Computed values

amorphous In-Ga-Zn oxide (In:Ga:Zn = 2:1:3), O atom (neighbours Zn at 1.95 Å (which has 4 O), Zn at 1.99 Å (4 O), Zn at 2.08 Å (4 O), In at 2.27 Å (6 O)), defect-free, quenched sample 1, 1 eV broadening, energy scale calibrated to ZnO's measured peak / r2SCAN with a full core hole (remark: such values missed their lab check; a learned potential made the glass) / photon energy at which the O K-edge absorption cross section first reaches 0.25 Mb: 531.66 eV / absorption-weighted mean photon energy ⟨E⟩ at the O K edge from 528 to 548 eV: 538.40 eV / X-ray absorption peak energy E_p (O K edge, 1st of 3 peaks): 533.2 eV / energy of the 2nd of 3 maxima in the oxygen K-edge X-ray absorption spectrum: 535.1 eV / O K-edge absorption peak energy (3rd of 3 peaks): 539.9 eV
bilayer of boron phosphide on MoSSe (S-Mo-Se from the bottom) midway between AbA Bc and AbA Ca stacking, sites lettered from the bottom, anions in capitals, strained to a common lattice / rev-vdW-DF2 (remark: not checked against measurements) / dipole potential step (upper vacuum relative to lower vacuum): 900.3 mV
an extra Mg atom in amorphous Ta75Si25, relaxed from the largest voids, mean over sites / RPBE on r2SCAN geometries (remark: not checked against measurements; a learned potential made the glass) / incorporation energy with respect to bulk Mg: 2.37 eV
single Ag adatom on 4H-SiC(0001), with one H on each top Si atom / transition-state theory on rev-vdW-DF2 with r2SCAN+rVV10's prefactor (remark: the same calculation in r2SCAN+rVV10 missed its lab check on barriers; only a scale, as the barrier is under 3 kT) / per-path rate constant for hopping in the lowest-barrier direction at 25 °C: 4.3e+11 s⁻¹ / per-path rate constant for hopping in the lowest-barrier direction at 100 °C: 4.4e+11 s⁻¹ / per-path rate constant for hopping in the lowest-barrier direction at 250 °C: 4.5e+11 s⁻¹ / per-path rate constant for hopping in the lowest-barrier direction at 400 °C: 4.5e+11 s⁻¹
HfO₂(001) (monoclinic, hydroxylated, bridging OH at 7.6 nm⁻²), C atom (in C4H13HfN2O; bonded to 3 H and N; one of 4 alike) of the adsorbed product of the step O-Hf(NMe2)3* + H2O → O-Hf(NMe2)2(OH)* + HNMe2 (earlier: Hf(NMe2)4 binds at O-H and loses NMe2 as HNMe2), coverage 0.95 per nm² / r2SCAN+rVV10 (remark: the product may have lower forms) / internuclear distance of the carbon-hydrogen bond: 1.10 Å / internuclear distance of the carbon-nitrogen bond: 1.45 Å / z coordinate relative to the highest non-hydrogen atom of the slab without adsorbate: 3.8 Å
single H substituting for one O in amorphous In–W oxide of composition In:W = 5:1 / DFT-r2SCAN (remark: a learned potential made the glass; not checked against measurements; the RPA puts such levels lower in energy; single trapped electrons weren't searched, and may be lower in hybrids; some of its traps are shallow in r2SCAN, and may ionise in a larger cell) / σ of ε(+1/-1) over sites: 0.21 eV / site-to-site variation (standard deviation) of the +1/-1 level, after any energetically favourable hop at each charge: 0.23 eV
Ir(111), with a quarter layer of O in fcc hollows (2×2), O atom (in C10H10Co2O4; bonded to C; O-C 1.15 Å; one of 2 alike) of reacted dicobalt hexacarbonyl tert-butylacetylene (split into C10H10Co2O4 (on Ir), CO (on Ir and O) and CO2 (with O from the slab, with no bond to the surface)), coverage 0.98 per nm² / r2SCAN ΔSCF on r2SCAN+rVV10 geometries (remark: not checked against measurements; other products may be lower) / initial-state part of the O 1s shift (relative to O bonded to C in gaseous CCTBA, after adding the adsorbate-free surface's work function): 0.41 eV
amorphous In-Ga-Zn-O (In:Ga:Zn = 1:1:4), O atom (bonded to 1 In, 1 Ga and 1 Zn at 1.86 to 2.03 Å), defect-free, quenched sample 5 / LAK on r2SCAN geometries (remark: such values missed their lab check; a learned potential made the glass) / electric quadrupole coupling constant C_Q of the O-17 nucleus: 4.18 MHz
oxygen interstitial defect in a-In-Ga-O, In/Ga = 1/5, mean over sites / DFT-r2SCAN (remark: a learned potential made the glass; not checked against measurements; it may sooner change its charge at most sites; a lower hop is often missed) / lowest single-hop barrier (charge 0, the O-O bond passes to another pair of O): 1.04 eV
monoclinic Ga₂O₃, Tc dopant on a Ga site, charge +1, spin 3/2, on the Ga site with 6 O at a mean 2.00 Å, about Cs symmetry, nucleus: Ga with 6 O at 1.91 to 2.13 Å, 3.14 Å from the atom with the most spin, mean of 2 alike / DFT-HSE06 (remark: the isotropic part lacks core polarization) / gallium-69 contact hyperfine constant: 24.0 MHz / dipolar hyperfine coupling T(⁶⁹Ga) (A∥ = A_iso + 2T): 1.06 MHz
metathesis reaction HfCl₄ + BBr₃ → HfBrCl₃ + BBr₂Cl in the gas phase / ωB97X-D3(BJ) / entropy of the singlet transition state for step 2 of 2 relative to the separated reactants at 298 K and 1 bar: -175.1 J/(mol K) / ZPE contribution to ΔH‡ referenced to infinitely separated reactants (singlet channel, step 2 of 2): 2.1 kJ/mol
amorphous In-Ga-Zn-O (In:Ga:Zn = 5:1:3), Zn atom (with a share of the trapped electrons; neighbours O at 2.02, 2.02 and 2.04 Å; nearest metal In at 2.75 Å; 1.69 Å from the defect) at an O vacancy (charge 0; the missing O was bonded to 3 In and 1 Zn; nearest metals Zn at 1.7 Å, In at 2.0 Å, In at 2.2 Å, In at 2.8 Å and Zn at 3.0 Å) / LAK ΔSCF on r2SCAN geometries (remark: not checked against measurements; a learned potential made the glass; it may ionize in a larger cell) / Zn 2p XPS binding energy shift vs. the mean over Zn atoms in the defect-free film: -0.25 eV
reaction MoH2Cp2* → MoHCp2* + H* on Si-terminated tetragonal MoSi2(112) precovered with 4.8 CH3 per nm², 1.65 nm² cell / harmonic transition-state theory on rev-vdW-DF2 (remark: this method missed its lab check on clean surfaces' barriers; the surface itself rearranges; the layer rearranges into a higher form than its reference, and a lower one may exist; may be too fast, as any rise to the separated fragments isn't counted) / log10(k_f/s⁻¹) at 200 °C: 3.5 / log10(k_f/s⁻¹) at 300 °C: 5.0 / log10(k_f/s⁻¹) at 400 °C: 6.1 / log₁₀ of the reaction probability per gas-surface collision at 300 °C, without blocking by the layer: -8.8
alpha-quartz GeO₂, Ni interstitial / DFT-HSE06 (remark: a lower state may be missing; this method missed its lab check on levels) / PL band width W(300 K) for hole capture by the +1 state: 0.72 eV
V_O defect in the interface region of Al₂O₃ on GaN(0001), 2.7 Å into the amorphous Al2O3 from interface 1, the Ga face, (0001), of GaN against Al2O3 / DFT-HSE06 (remark: one site in one model; one charge is only metastable; includes a wider rearrangement of the stack; a nearby site is lower; a lower state of another sort isn't counted; a lower structure may be missing; this method missed its lab check) / thermodynamic charge transition level ε(+2/0) referenced to the GaN valence band maximum: 3.45 eV
Si2H6 adsorbed on Si-terminated PtSi(011) (axes b < a < c) precovered with 3.8 CH2CHCH2 per nm², 1.58 nm² cell / optB88-vdW//rev-vdW-DF2 (remark: the same calculation in rev-vdW-DF2 missed its lab check on clean surfaces) / adsorbate binding energy (negative = attractive): -0.52 eV / change in adsorption energy relative to the clean surface (positive = weaker binding): -0.08 eV
amorphous In-Ga-Zn-O (In:Ga:Zn = 5:1:6), O atom (bonded to 2 In and 1 Zn; 3.18 Å from the defect) at an O vacancy (charge +2; the missing O was bonded to 2 In and 1 Ga; nearest metals Ga at 1.8 Å, In at 2.4 Å, In at 2.6 Å, Zn at 3.2 Å and In at 3.5 Å) / LAK on r2SCAN geometries (remark: such values missed their lab check; a learned potential made the glass) / electric quadrupole coupling constant C_Q of the O-17 nucleus: 5.94 MHz
MoC in P6̄m2, Siᵢ diffusion / DFT-r2SCAN (remark: not checked against measurements) / E_m in the (001) plane: 2.16 eV / upper bound on the barrier to 3D long-range migration, E_m: 5.06 eV / highest saddle-point energy along the Si diffusion path relative to bulk Si: 6.66 eV
adsorbed CH₂CHCH → adsorbed CHCHCH + adsorbed H on θ-CuAl₂(101) with Al/Cu termination / RPBE//rev-vdW-DF2 (remark: the surface itself rearranges) / activation barrier relative to the adsorbed reactant: 1.16 eV
gaseous Sc(OH)(OiPr)2, name: hydroxodiisopropoxoscandium / ωB97X-D3(BJ) / Sc partial atomic charge (Hirshfeld): 0.80 e / Hirshfeld charge on the hydroxyl group: -0.29 e / Hirshfeld charge on each isopropoxo ligand: -0.25 e
CH₃CH₂OH(ads) → CH₂CH₂OH(ads) + H(ads) on Rh(111) with 1.3 nm⁻² of preadsorbed hexafluoroacetylacetonate, 1.57 nm² cell, hfac: hexafluoroacetylacetonate / harmonic transition-state theory on r2SCAN+rVV10//rev-vdW-DF2 (remark: the same calculation in rev-vdW-DF2 missed its lab check on clean surfaces' barriers; any barrier to entering the layer is left out; the slab's lower magnetic state isn't used) / log₁₀ of the reaction probability per gas-surface collision at 300 °C, without blocking by the layer: 0.0
cadmium-doped wurtzite ZnS (33.3% of cation sites), stress-free, one quasi-random Zn32Cd16S48 cell / DFT-PBEsol (remark: not checked against measurements) / kt²: 0.7 %
amorphous HfO2 on amorphous In3GaZn2O8, O atom (bonded to 1 H at 0.97 Å and 2 Hf at 2.10 to 2.29 Å; bonded to the added H; 1.4 Å into the amorphous HfO2 from the interface) at an O vacancy with added 2 H (charge +4; 0.7 Å into the amorphous HfO2 from the interface) in a stack / HSE06 ΔSCF (remark: atoms' shifts narrowly missed their lab check; one small model of the interface; includes a wider rearrangement of the stack; the passivant doesn't stay bonded at the defect) / O 1s chemical shift from the average binding energy in the bulk-like region of the amorphous HfO₂ in the absence of the defect: 1.98 eV
polar o-phase (Pca21) Hf₀.₅Zr₀.₅O₂ (100) film with 6 layers of metal ions and vacuum on both sides, polar axis c, Hf and Zr in alternate planes, 1×2 cell, bare, doped with 2 Ga for Hf and 1 O vacancy per 51 Å² cell, dopants in the second cation layer at the face with the lower vacuum level before doping / LDA on r2SCAN+rVV10 geometries (remark: not checked against measurements; the doped film is only metastable) / E_sol per Ga (β-Ga₂O₃ → monoclinic HfO₂): 0.449 eV per Ga / vacuum-level shift on doping at the face where the level was initially higher minus that at the face where it was initially lower: -0.04 eV